Simulation summary

Compound, Symmetry, Functional, Result
Sc2AuGe2, P4/mbm, r²SCAN, mean Bader basin volume (Sc) 11.6 Å³; mean Bader basin volume (Au) 26.1 Å³; mean Bader basin volume (Ge) 21.5 Å³
intermetallic CoIrZnGa, "F-43m, No. 216", r²SCAN, mean Bader basin volume (Co) 11.5 Å³; mean Bader basin volume (Ir) 19.3 Å³; mean Bader basin volume (Zn) 10.2 Å³; mean Bader basin volume (Ga) 10.9 Å³
magnesium iron boride MgFe3B4, "Cmcm, No. 63", r²SCAN, mean Bader basin volume (Mg) 4.9 Å³; mean Bader basin volume (Fe) 10.5 Å³; mean Bader basin volume (B) 8.4 Å³
CaSc2, P4/nmm, r²SCAN, mean Bader basin volume (Ca) 22.8 Å³; mean Bader basin volume (Sc) 34.3 Å³
sodium cadmium zinc fluoride NaCd2ZnF8, "Cmmm, No. 65", r²SCAN, mean Bader basin volume (Na) 8.4 Å³; mean Bader basin volume (Cd) 14.3 Å³; mean Bader basin volume (Zn) 7.7 Å³; mean Bader basin volume (F) 15.3 Å³
intermetallic Fe2ZnAl3, "P4/mmm, No. 123", r²SCAN, mean Bader basin volume (Fe) 19.0 Å³; mean Bader basin volume (Zn) 17.2 Å³; mean Bader basin volume (Al) 7.2 Å³
ramanite-(Cs) (CsB5O6(OH)4·2H2O), -, r2SCAN+rVV10, mean Bader basin volume (Cs) 35.5 Å³; mean Bader basin volume (H) 1.7 Å³; mean Bader basin volume (B) 1.5 Å³; mean Bader basin volume (O) 17.7 Å³
strontium iron ruthenium oxide Sr4Fe3RuO12, "P4/mmm, No. 123", r2SCAN+U, mean Bader basin volume (Sr) 15.4 Å³; mean Bader basin volume (Fe) 6.8 Å³; mean Bader basin volume (Ru) 9.2 Å³; mean Bader basin volume (O) 12.0 Å³
ruthenium oxide RuO2, "P42/mnm, No. 136", r²SCAN, mean Bader basin volume (Ru) 10.7 Å³; mean Bader basin volume (O) 10.4 Å³
intermetallic MnIr3, "I4/mmm, No. 139", r²SCAN, mean Bader basin volume (Mn) 9.0 Å³; mean Bader basin volume (Ir) 15.6 Å³
intermetallic Pt2Cu3, "R-3m, No. 166", r²SCAN, mean Bader basin volume (Pt) 16.2 Å³; mean Bader basin volume (Cu) 11.3 Å³
nickel ruthenium sulfide Ni2RuS4, "Imma, No. 74", r²SCAN, mean Bader basin volume (Ni) 10.9 Å³; mean Bader basin volume (Ru) 13.2 Å³; mean Bader basin volume (S) 18.3 Å³
hafnium chromium silicide Hf4Cr4Si7, "I4/mmm, No. 139", r²SCAN, mean Bader basin volume (Hf) 13.9 Å³; mean Bader basin volume (Cr) 11.1 Å³; mean Bader basin volume (Si) 17.6 Å³
C14 Laves phase ThMn2, -, r²SCAN, mean Bader basin volume (Th) 25.5 Å³; mean Bader basin volume (Mn) 17.9 Å³
ZrCo2SiC, "Cmcm, No. 63", r²SCAN, mean Bader basin volume (Zr) 12.6 Å³; mean Bader basin volume (Co) 11.7 Å³; mean Bader basin volume (Si) 12.6 Å³; mean Bader basin volume (C) 11.5 Å³
scandium nickel germanide Sc2Ni2Ge, "Immm, No. 71", r²SCAN, mean Bader basin volume (Sc) 11.3 Å³; mean Bader basin volume (Ni) 17.3 Å³; mean Bader basin volume (Ge) 21.0 Å³
SmBi2O4Cl, "P4/mmm, No. 123", r²SCAN, mean Bader basin volume (Sm) 14.6 Å³; mean Bader basin volume (Bi) 20.1 Å³; mean Bader basin volume (O) 13.4 Å³; mean Bader basin volume (Cl) 28.9 Å³
intermetallic MgPt2, "Pnma, No. 62", r²SCAN, mean Bader basin volume (Mg) 5.0 Å³; mean Bader basin volume (Pt) 20.5 Å³
Na2UTi2Te6, C2/m, r2SCAN+rVV10, mean Bader basin volume (Na) 10.0 Å³; mean Bader basin volume (U) 22.5 Å³; mean Bader basin volume (Ti) 12.1 Å³; mean Bader basin volume (Te) 43.9 Å³
MnV(PO4)2F2, "P-1, No. 2", r2SCAN+U, mean Bader basin volume (Mn) 7.9 Å³; mean Bader basin volume (V) 6.0 Å³; mean Bader basin volume (P) 2.7 Å³; mean Bader basin volume (O) 15.0 Å³; mean Bader basin volume (F) 13.6 Å³
intermetallic NbWAl6, "P4/mmm, No. 123", r²SCAN, mean Bader basin volume (Nb) 20.8 Å³; mean Bader basin volume (W) 33.3 Å³; mean Bader basin volume (Al) 11.4 Å³
intermetallic CaLa2YRu, "P4/mmm, No. 123", r²SCAN, mean Bader basin volume (Ca) 24.9 Å³; mean Bader basin volume (La) 35.3 Å³; mean Bader basin volume (Y) 37.5 Å³; mean Bader basin volume (Ru) 39.0 Å³
intermetallic Ni2Au8Zn, "C2/m, No. 12", r²SCAN, mean Bader basin volume (Ni) 11.1 Å³; mean Bader basin volume (Au) 17.8 Å³; mean Bader basin volume (Zn) 11.3 Å³
CaPdBi, Pnma, r²SCAN, mean Bader basin volume (Ca) 14.6 Å³; mean Bader basin volume (Pd) 25.7 Å³; mean Bader basin volume (Bi) 32.2 Å³